First-principles data

When TaRu2Co (space group Pmm2) is calculated with optB88-vdW, the density of states within about 0.2 eV of the Fermi energy is 1.113 states/eV per atom.
We ran r2SCAN meta-GGA on tetragonal Ti$_{4}$FePd$_{3}$ (space group P4/mmm) and found that its formation energy from the elements is -0.45 eV atom⁻¹.
When Ta2TiMoSi4 (space group Pmm2) (-0.5% uniaxial strain along [010]) is calculated with r2SCAN+SOC, the density of states within about 0.2 eV of the Fermi energy is 0.409 states/eV per atom, the energy difference ΔE with respect to the unstrained lattice is 0.230 meV per atom and the σ (uniaxial, tension positive) is -1.007 GPa.
When orthorhombic CaNiSi$_{2}$ (space group Cmmm) is calculated with SCAN, the density of states within about 0.2 eV of the Fermi energy is 0.362 states/eV per atom.
When tetragonal Rh$_{5}$GaAs (space group P4/mmm) is calculated with rVV10, the formation energy from the elements is -0.21 eV atom⁻¹.
We ran PET-OMAD-S (machine-learned potential) on Mg3TiRh4 (space group P4/mmm) (remark: without LO-TO splitting) and found that its ω$_{max}$(Γ) is 347 cm-1.
When Pb5Se4Te (space group I4/m) is calculated with r2SCAN meta-GGA, the second-order elastic constant C$_{13}$ is 12.23 GPa, the second-order elastic constant C$_{33}$ is 119.2 GPa, the second-order elastic constant C$_{44}$ is 15.74 GPa, the Poisson's ratio (Voigt–Reuss–Hill average) is 0.266, the polycrystalline longitudinal elastic wave velocity v$_{l}$ is 3.262 km/s and the shear sound speed (polycrystalline) is 1.843 km/s.
When tetragonal Ti$_{3}$Cu$_{5}$ (space group P4/mmm) is calculated with SevenNet-l3i5 (machine-learned potential), the second-order elastic constant C$_{11}$ is 138.0 GPa, the second-order elastic constant C$_{12}$ is 141.2 GPa, the second-order elastic constant C$_{13}$ is 116.3 GPa, the second-order elastic constant C$_{33}$ is 195.9 GPa and the second-order elastic constant C$_{44}$ is 53.75 GPa.